Simulation summary

When orthorhombic BaPt2Al5 (Immm, orthorhombic) is calculated with PBEsol + SOC, the superconducting gap parameter Δ is 0.046 meV, the London penetration depth λL is 52 nm, the coherence length ξ is 2200 nm, the electronic specific heat coefficient γ including electron-phonon enhancement is 8.8 mJ/(K² mol of formula units), the total density of states at EF (spin up + spin down) is 0.33 per eV per atom and the free-carrier plasma frequency is 4.5 eV.